crystal & space group & system & method & remark & Na 1s core-level shift with respect to the sodium interstitial in the +1 charge state [eV] & initial-state term of ΔEB(Na 1s) (reference: interstitial Na, defect charge +1) [eV] & core-hole screening contribution to the Na 1s binding-energy shift with respect to the sodium interstitial with charge +1 [eV] \\
\hline
quartz (SiO2) & P3_221, No. 154 & nearest-neighbor C_O–Na_i pair, charge -1, atom: Na with 5 O at 2.14 to 2.61 Å and 1 Si at 2.74 Å, part of the defect & r2SCAN ΔSCF & such values missed their lab check, which had only other elements & -2.60 & -2.52 & -0.08 \\